monoclinic S$_{2}$I$_{2}$O$_{11}$ (No. 14), oxygen self-interstitial ($\mathrm{O_{i}}$); r²SCAN+rVV10 with HSE06 band edges; N$_{unpaired}$ (q = +3) 1; N$_{unpaired}$ (q = +2) 2; N$_{unpaired}$ (q = +1) 1; N$_{unpaired}$ (q = 0) 0.00; N$_{unpaired}$ (q = -1) 1; N$_{unpaired}$ (q = -2) 0.00
triclinic Al$_{11}$O$_{15}$N (No. 1), nitrogen vacancy ($\mathrm{V_{N}}$); r²SCAN with HSE06 band edges (remark: further charges may be stable); N$_{unpaired}$ (q = +3) 0.00; N$_{unpaired}$ (q = +2) 1; N$_{unpaired}$ (q = +1) 0.00; N$_{unpaired}$ (q = 0) 1; N$_{unpaired}$ (q = -1) 0.00
WC-type MoP, (0001) surface, terminated by a half-occupied layer of P over Mo; r²SCAN; outward shift δz of outer P atoms with respect to mid-slab -0.10 angstrom
Sr2CrReO6 (Fm-3m), (111) surface, ending in half a plane of Cr over SrO3; r²SCAN; work function 2.72 eV